Computed values

According to HSE06 on r2SCAN geometries, an O atom (bonded to 2 In and 1 Zn at 1.91 to 2.17 Å) in melt-quenched amorphous InGaZnO₄ (quench rate 270 K/ps) (undefected host, quenched structure no. 8) (remark: such values missed their lab check; a learned potential made the glass) has a ¹⁷O quadrupolar coupling constant C_Q of -3.55 MHz.